DFT results

formula & symmetry & theory & surface formation energy [J/m2] \\
\hline
GaMnFe$_2$ (110) surface & No. 225 & DFT (r2SCAN) & 1.57 \\
Hf$_6$AlN$_4$ (10$\bar{1}$1) surface & No. 194 & DFT (r2SCAN) & 2.30 \\